Calculated properties

HSE06 predicts that Sc4N2Te3 (Pnma) has a calculated largest energy gap near the Fermi level of 1.758 eV and a calculated gap between the highest occupied and lowest unoccupied levels of 1.758 eV. r2SCAN gives AgYSe2 (11-20) (P-3m1) (film 8.0 angstroms in thickness) an electron affinity χ of 3.67 eV. LDA predicts that MnZr10Sb5 (C2) has a DOS within ~0.4 eV of EF of 0.887 states/eV per atom, a near-EF spin polarization of -1.28 % and a maximum local spin moment of 3.053 μB. optB88-vdW gives a sheet of TaMoReSe6 (Cm) (2 layers) an electron affinity χ of 4.39 eV. HSE06 predicts that BeMgSe2 (010) (Cm) (film 5.8 angstroms in thickness) has a mean nearest-neighbour (NN) spacing of 2.270 Å, a distance between the top and bottom atomic planes of the slab of 4.269 Å and a shortest nearest-neighbor distance of 2.138 Å. HSEsol predicts that Hf5YN6 (010) (C2/m) (film 9.6 angstroms in thickness) has a calculated band gap of 0.00 eV. TASK predicts that the (010) surface of K2AgAuS2 (C2/m) (9.5 Å film) has a calculated band gap of 3.51 eV. LDA gives Pb substituting for Ga (site 1 of 2) in In3GaAs4 (Cm) (1 in 6) (remark: doubtful) a total spin moment ms of the cell of 0.178 μB and a maximum local spin moment of 0.041 μB. MS-B86bl gives an indium atom occupying a silver lattice site in Zn2AgMg4Sr (R-3m) (substitution level 1/4) (remark: doubtful: it includes the strain energy of another functional's geometry) a substitutional energy of 0.36 eV. r2SCAN gives the (001) surface of MgPd2 (Pnma) (4.1 Å film) (remark: doubtful) a DOS within ~0.2 eV of EF of 0.552 states/eV per atom. MACE-MPA-0 (machine-learned potential) gives barium orthogermanate (P2_1/m) a Debye temperature from elastic constants of 215.3 K. r2SCAN gives a barium atom occupying a potassium lattice site in TiKF2Cl2 (P4/mmm) (substitution level 1/4) a DOS within ~0.4 eV of EF of 0.273 states/eV per atom, a near-EF spin polarization of 99.91 %, a total spin moment ms of the cell of 5 μB and a maximum local spin moment of 0.946 μB. PET-OMAD-S (machine-learned potential) predicts that GaGe3C3N (Pm) has a Debye temperature from elastic constants of 687.6 K. r2SCAN predicts that MoWGeSi3 (010) (Cmcm) (film 4.0 angstroms in thickness) has a surface formation energy of 2.14 J/m^2. r2SCAN predicts that a neutral lead vacancy defect (site 1 of 3) in Pb4S3Te (Amm2) (32-atom cell, μi = μi(pure element)) has a formation energy of 2.42 eV. PBEsol predicts that a gold atom occupying a palladium lattice site in B2 CuPd (Pm-3m) (substitution level 1/16) has a substitutional energy of -0.18 eV.